Calculated properties

tetragonal AlPt$_3$ (P4/mbm, no. 127), Ru substitutional on Pt (site 1 of 3), 1 in 24 by HSE06 hybrid DFT → energy of substitution 1.2 eV
CoFeMnPd$_8$ (Cm, no. 8) by DFT (PBEsol) → calculated band-gap energy 0.0 eV
Bi$_2$SnZr$_6$ (P$\bar{6}$2m, no. 189) by DFT (PBEsol) → bulk modulus B 112 GPa
(001)-oriented Co$_4$Ge$_6$Ti surface (I$\bar{4}$2m, no. 121), 12.7 Å film by DFT (PBEsol) → surface energy γ 1.5 J m-2
PoSe$_3$ (Im$\bar{3}$m, no. 229), In substitutional on Po, 1 in 16 by r2SCAN+rVV10 (remark: doubtful: the k-mesh, or the interpolation on it, may be too coarse) → electronic DOS in a window of about ±0.4 eV centered on the Fermi energy 0.419 states/eV per atom
silver iron oxide (AgFeO$_2$) (C2/c, no. 15), (001) surface, 5.0 Å film by r2SCAN meta-GGA → work function 4.5 eV
(110)-oriented CuMg$_3$Sr surface (P2$_1$/m, no. 11), 8.1 Å film by r2SCAN+rVV10 → electronic DOS in a window of about ±0.2 eV centered on the Fermi energy 0.585 states/eV per atom
(110)-oriented AlPtTa surface (F$\bar{4}$3m, no. 216), 6.4 Å film by HSE06 hybrid DFT → work function 4.5 eV